Computed values

crystal, space group, system, functional, remark, result
Co6SiGe2, P-62m, "Sb at the Ge position (Sb_Ge), 1 in 6", PBEsol+DMFT, -, largest lasting moment of a d shell in the paramagnet 0.515 μB; largest instantaneous moment of a d shell 1.473 μB
Co4Ni2Cu, P3m1, "Ag at the Ni position (Ag_Ni) (site 3 of 4), 25% Ag", PBEsol+DMFT, -, largest lasting moment of a d shell in the paramagnet 1.080 μB; largest instantaneous moment of a d shell 1.682 μB
LaPtPdGa2, P4/nmm, "(100) slab, 4.3 Å film", PBEsol+DMFT, -, largest lasting moment of a d shell in the paramagnet 0.021 μB; largest instantaneous moment of a d shell 0.733 μB; mass enhancement of the quasiparticles 1.003
CaMnRhP2, I-4m2, "(100) slab, 7.9 Å film", PBEsol+DMFT, -, largest lasting moment of a d shell in the paramagnet 2.805 μB; largest instantaneous moment of a d shell 3.095 μB
ScZrRuCo, F-43m, -, PBEsol+DMFT, -, largest lasting moment of a d shell in the paramagnet 0.328 μB; largest instantaneous moment of a d shell 1.459 μB
MnFe4Pt4Ni, P4mm, "Au at the Pt position (Au_Pt) (site 3 of 4), 25% Au", PBEsol+DMFT, not the ground state, largest lasting moment of a d shell in the paramagnet 3.714 μB; largest instantaneous moment of a d shell 3.844 μB
TiBi, P4/nmm, "sheet, 2 layers", PBEsol+DMFT, -, largest lasting moment of a d shell in the paramagnet 0.177 μB; largest instantaneous moment of a d shell 1.669 μB; mass enhancement of the quasiparticles 1.179
B2 Mo0.5W0.5, Pm-3m, "Pb at the Mo position (Pb_Mo), 25% Pb", PBEsol+DMFT, -, largest lasting moment of a d shell in the paramagnet 0.086 μB; largest instantaneous moment of a d shell 1.706 μB
VSnS4, P2_1/c, -, PBEsol+DMFT, -, largest lasting moment of a d shell in the paramagnet 1.390 μB; largest instantaneous moment of a d shell 2.183 μB
ErTiSi, P4/nmm, -, PBEsol+DMFT, -, largest lasting moment of a d shell in the paramagnet 0.291 μB; largest instantaneous moment of a d shell 1.654 μB; mass enhancement of the quasiparticles 1.203
RuWO5, Pmma, -, PBEsol+DMFT, -, largest lasting moment of a d shell in the paramagnet 0.148 μB; largest instantaneous moment of a d shell 1.502 μB
gadolinium nickelate (GdNiO3), R-3c, "N at the O position (N_O), 16.7% N", PBEsol+DMFT, -, largest lasting moment of a d shell in the paramagnet 0.334 μB; largest instantaneous moment of a d shell 1.280 μB